BaZnGa3 in I-4m2 was studied in r²SCAN, where its formation energy from the elements equals -0.5 eV/atom.
Within GGA-PBEsol, tetragonal AlSb2Tl in I-42d is found to have a formation energy from the elements of 0.0 eV/atom.